Formula  Symmetry  Case  Theory  Elastic modulus C44 [GPa]  Poisson's ratio (Hill)  v_L (polycrystal) [km/s]  Speed of sound (shear waves, polycrystal) [km/s]  θ_D from the mean sound velocity [K]
Ga2AsSb  P-4m2  on the lattice of In2AsSb  PET-OMat-S (machine-learned potential)  26.35  0.030  3.352  2.334  235.3